Crystal	Method	Remark	k_ex,down per path (T = 250 °C) [s⁻¹]	k_ex,down per path (T = 400 °C) [s⁻¹]
lone copper adatom at a B step on Cu(111) whose edge has manganese in every second site	transition-state theory on r2SCAN+rVV10 with PBEsol's prefactor	this method missed its lab check on barriers; the added element's arrangement is assumed; the prefactor is assumed, and may be tenfold off; only a scale, as the barrier is under 3 kT	1.3e+11	2.3e+11